Computed values

When a (101̄0) surface slab of YRhZn (ca. 12 Å thick, in the ordered crystal's own setting) is calculated with GGA-PBEsol, the electron work function is 3.2 eV.
When PdAuSnSb [P3m1] is calculated with SevenNet-l3i5 (machine-learned potential) (remark: without LO-TO splitting), the top zone-centre optical mode is 150 cm⁻¹.
We ran GGA-PBEsol on As substituting for Ge in GeSi11 [R3] (1 in 4) (remark: doubtful) and found that its energy of substitution is 0.3 eV.
We ran HSE on LaIrAl₂ [R3m] and found that its DOS within ~0.4 eV of EF is 0.554 states/eV per atom.
We ran r²SCAN on La₂CrAl₃(101̄0) [P6₃/mmc] (thickness t = 14.8 Å) and found that its surface energy is 1.0 J m⁻².
We ran HSE03 on the (10-10) surface of PdAgSn2 [P-3m1] (10.8 Å film) (remark: doubtful: it includes the strain energy of another functional's geometry) and found that its surface energy is 0.8 J m⁻².
We ran PBEsol+SOC on Ag substituting for Mg in K2MgC2O6 [R-3m] (1 in 4) (remark: doubtful: the moment doesn't fit the electron count, so bands are partly filled on this k-mesh) and found that its net spin magnetic moment per cell is 0.724 μ_B, its maximum atom-resolved spin moment is 0.276 μ_B and its maximum absolute local orbital moment is 0.150 μ_B.
When Fe₆Co₆NiPd [Amm2] is calculated with PET-OMat-S (machine-learned potential), the mean atomic volume is 12 A^3/atom.
We ran PBEsol+D3(BJ) on Ga₃AlBAs₅(010) [Cm] (thickness t = 7.7 Å) and found that its ionization energy is 5.0 eV.
When ScZnIn₂ [Cmcm] is calculated with HSE, the DOS within ~0.4 eV of EF is 0.332 states/eV per atom.
We ran MACE-MPA-0 (machine-learned potential) on Si substituting for Ge (next to 4 Ge and 4 Hf) in HfAgGe2 [P4/nmm] (1 in 16) and found that its energy of substitution is 0.0 eV.
We ran GGA-PBEsol on YScCS(112̄0) [P6₃mc] (thickness t = 5.3 Å) and found that its ionization energy is 3.5 eV.
We ran HISS on La₂PbO₅ [Pbam] and found that its polycrystalline transverse sound velocity is 2.847 km s⁻¹ and its Debye characteristic temperature from elastic data is 394.5 K.
When RbK₂OCl [P4/mbm] is calculated with SCAN0, the theoretical energy gap is 3.1 eV.
We ran GGA-PBEsol on iron on the titanium site (Fe_{Ti}) in NiAs-type TiSe (1 of 18 replaced) and found that its DOS within ~0.4 eV of EF is 0.663 states/eV per atom, its spin polarization P close to the Fermi level is -2.27 %, its net spin magnetic moment per cell is 2.799 μ_B and its maximum atom-resolved spin moment is 2.582 μ_B.
When AuSb [R3̄m] is calculated with r²SCAN, the a-axis length is 4.119 Å and the c lattice constant is 19.20 Å.